{"formula": "Ru(acac)3/H2O thermal ALD process for Ru on Ru(10-11)", "case": "doses: 10 Pa for 2 s then 100 Pa for 10 s, with 5 s purges, acac: acetylacetonate", "xc": "a mean-field microkinetic model on optB88-vdW//rev-vdW-DF2 (worse than guessing on published processes)", "remark": "this model missed its lab check; the precursor already loosens a ligand as it lands; the model has no sink for the precursor's carbon, so any that stays limits growth; self-limited growth, with solid C favoured", "net GPC (Ru, 200 °C) [atoms/nm²]": 0.38}